First-principles data

compound	symmetry	system	theory	remark	result
4H-SiC	P63mc	vanadium (V, which isn't a vacancy) on Si's site next to a vacancy of C, on the hexagonal site of C and the quasi-cubic site of Si, net spin 0 μB at charge -1 and 1 μB at charge -2, in a metastable form at charge -1	HISS + one-dimensional multiphonon theory with HSE06 coupling	may be a broken-symmetry spin state; such values missed their lab check badly, and real capture can be far faster	electron capture cross-section σn at room temperature via direct multiphonon emission, defect charge q = -1 before capture 4.6e-19 cm²
bixbyite indium oxide	Ia-3	selenium-for-oxygen substitution (Se_O), μ_tot(q = +4) = 0 μB, μ_tot(q = +3) = 1 μB	HSE06 + one-dimensional multiphonon theory	it has rearranged away from the named sites; one charge is never the lowest (negative U); from an extrapolated curve; other routes probably dominate; such values missed their lab check badly, and real capture can be far faster	electron capture cross-section σn at room temperature via direct multiphonon emission, defect charge q = +4 before capture 3.8e-19 cm²; electron capture cross-section σn at 150 K via direct multiphonon emission, defect charge q = +4 before capture 1.5e-21 cm²; electron capture cross-section σn at 450 K via direct multiphonon emission, defect charge q = +4 before capture 3.3e-18 cm²; nonradiative electron capture coefficient at room temperature, direct multiphonon emission, for a center initially in charge state +4 9.5e-12 cm³/s; Ea of the electron capture cross section around 300 K, defect initially in charge state +4 0.17 eV
alpha-quartz silica	P3_221	fluorine in an interstitial position (F_i), μ_tot(q = 0) = 1 μB, μ_tot(q = -1) = 0 μB	DD-r2SCAN + one-dimensional multiphonon theory with HSE06 coupling	from an extrapolated curve; depends on where the coupling is taken; such values missed their lab check badly, and real capture can be far faster	σp(T = 300 K) for direct multiphonon capture of a hole at a defect of charge -1 1.6e-19 cm²
diamond-cubic Ge	Fd-3m	Al on Ge's site next to N on Ge's site, net spin 1 μB at charge -1 and 0 μB at charge -2	DD-r2SCAN + one-dimensional multiphonon theory with HSE06 coupling	one charge is never the lowest (negative U); the carrier changes its orbital on the way; from an extrapolated curve; other routes probably dominate; such values missed their lab check badly, and real capture can be far faster	σp(T = 300 K) for direct multiphonon capture of a hole at a defect of charge -2 7.8e-15 cm²
monoclinic gallium oxide	-	nitrogen–vacancy complex (N_O–Vac_Ga), 4 O around the Ga site (mean 1.84 Å) and 3 Ga around the O site (mean 1.87 Å), M = 2 μ_B for charge 0, 1 μ_B for charge -1	r2SCAN + one-dimensional multiphonon theory with HSE06 coupling	one charge is never the lowest (negative U); the host also self-traps holes; from an extrapolated curve; other routes probably dominate; near or past the s-wave limit, so it only shows fast capture; such values missed their lab check badly, and real capture can be far faster	σp(T = 300 K) for direct multiphonon capture of a hole at a defect of charge -1 1.3e-14 cm²
wurtzite aluminum nitride	P6_3mc	oxygen in an interstitial position (O_i), μ_tot(q = +1) = 1 μB, μ_tot(q = 0) = 0 μB	HSE06 + one-dimensional multiphonon theory	the same atoms are lower as another defect; from an extrapolated curve; such values missed their lab check badly, and real capture can be far faster	σp(T = 300 K) for direct multiphonon capture of a hole at a defect of charge 0 5.3e-16 cm²; σp(T = 150 K) for direct multiphonon capture of a hole at a defect of charge 0 7.1e-16 cm²; σp(T = 450 K) for direct multiphonon capture of a hole at a defect of charge 0 4.5e-16 cm²; direct multiphonon rate coefficient for hole capture at room temperature into the defect with initial charge q = 0 4.9e-09 cm³/s; apparent activation energy Eσ for hole capture at charge 0, from the cross-section near 300 K -0.01 eV
ordered Hf0.5Zr0.5O2	Pc	tungsten–hydrogen complex (W_Hf–H_i), net magnetization 1 μB (q = +2), 2 μB (q = +1), metastable geometry for q = +2	DD-r2SCAN + one-dimensional multiphonon theory with HSE06 coupling	the pair isn't bound at some charges; other routes probably dominate; such values missed their lab check badly, and real capture can be far faster	electron capture cross-section σn at room temperature via direct multiphonon emission, defect charge q = +2 before capture 1.1e-24 cm²
IGZO (InGaZnO4)	P2/m	lithium–fluorine complex (Li_Zn–F_i), no cation disorder, net spin moment per supercell 1 μB in charge state -1 and 0 μB in charge state -2	HISS + one-dimensional multiphonon theory with HSE06 coupling	the pair isn't bound at some charges; such values missed their lab check badly, and real capture can be far faster	electron capture cross-section σn at room temperature via direct multiphonon emission, defect charge q = -1 before capture 2.5e-17 cm²